Simulation summary

Within HSE06 on r2SCAN geometries, an O atom (bonded to 4 In and 1 Zn at 2.20 to 2.40 Å) in amorphous In-Ga-Zn oxide (In:Ga:Zn = 3:2:1) (defect-free, quenched sample 3) (remark: such values missed their lab check; a learned potential made the glass) is found to have a nuclear quadrupole coupling constant C_Q of ¹⁷O of -1.78 MHz.